Computed values

According to ωB97M-V//ωB97X-D3(BJ), gaseous RuCp (name: (cyclopentadienyl)ruthenium) (remark: a ground state's spin is unsure) has a contribution of ruthenium 5s atomic orbitals to the molecular orbital holding the excess electron in the relaxed anion of 83 %, a fraction of the relaxed anion's excess-electron orbital outside the occupied free-atom shells of 10 % and an RMS orbital radius of the additional electron in the relaxed negative ion of 2.4 Å.